{"compound": "clean W(110)", "system": "bis(ethylcyclopentadienyl)ruthenium adsorbed on a full inhibitor layer of butylphosphonic acid (bound by BuPO3H2 → PC4H10O3* + ½ H2; 5.4 per nm²), less one molecule per cell,, 1.48 nm² cell, gas at 10 Pa", "method": "transition-state theory on rev-vdW-DF2//r2SCAN+rVV10", "remark": "not checked against measurements; the reference layer relaxed to a lower form; with estimated vibrations", "log10 of the equilibrium fractional coverage of the molecular (non-dissociated) precursor state at 250 °C, ignoring its reactions": -10.4}